Calculated properties

Within PBE, the (110) face of HfS4Sn [Imma] (7.7 Å slab) is found to have an ionization potential of 6.3 eV.

The (010) face of Pt3S2Se4 [Cm] (3.7 Å slab) was studied in LDA, where its ionization potential equals 4.9 eV.

The (010) face of brannerite-type CdO6V2 (7.1 Å slab) was studied in PBEsol, where its ionization potential equals 7.0 eV.

Measurements on the (110) surface of AsGa (F-43m) find an ionisation energy of 5.5 eV (zinc blende, single crystal, (110) face, cleaved in UHV). The (110) face of zinc blende AsGa [F-43m] (16.0 Å slab) was studied in HSE06@PBE, where its ionization potential equals 5.2 eV.